DFT results

formula	case	functional	remark	result
O_i in a-In-Ga-Zn-O (In:Ga:Zn = 1:3:6)	charge -2, as an oxide ion, with O bonded to Ga at 1.80 Å, Zn at 1.88 Å, Zn at 1.99 Å	r2SCAN meta-GGA	a learned potential made the glass	highest harmonic LVM wavenumber of the defect in a rigid host 705 cm^-1; net atomic charge of that O from Bader analysis -1.29 e
indium zinc oxide (amorphous, 1 In per 5 Zn)	Zn atom (bonded to 4 O at 1.92 to 2.07 Å), quenched structure 2, no defects	r2SCAN meta-GGA	such values missed their lab check; a learned potential made the glass	⁶⁷Zn quadrupole coupling C_Q (eQV_zz/h) 29.9 MHz; EFG tensor asymmetry 0.78